Computed values

According to PBEsol ΔSCF on r2SCAN+rVV10 geometries, a C atom (in C4H12NSi; bonded to 2 H, N and C; one of 2 alike) of the adsorbed product of the step O-H* + SiH2(NEt2)2 → O-SiH2(NEt2)* + HNEt2 on hydroxylated α-Al<sub>2</sub>O<sub>3</sub> (0001) facet with bridge-bonded OH at a surface concentration of 15.3/nm² (adsorption density 0.73 nm⁻²) (remark: its lab check passed, but had no case like this; the product may have lower forms) has a core-level C 1s binding energy (from the vacuum level of the adsorbate-free surface, calibrated to one measured line) of 290.13 eV. At the PBEsol level, Ga on the Al site (Ga<sub>Al</sub>) in CuAl<sub>2</sub> in I4/mcm (remark: not checked against measurements) shows a formation energy relative to that of Ga's most stable site (extreme Cu-rich limit, where a native defect costs no energy) of 0.00 eV, a formation energy relative to that of Ga's most stable site (extreme Al-rich limit, where a native defect costs no energy) of 0.25 eV and a formation energy relative to that of Ga's most stable site (chemical potentials midway between their two extremes) of 0.00 eV.